formula, space group, system, method, E_surf [J/m2]
LaSnO(101) surface, P4/nmm, -, r²SCAN+rVV10, 0.8
Ti3PtN, R-3c, (11-23) surface, r2SCAN, 2.4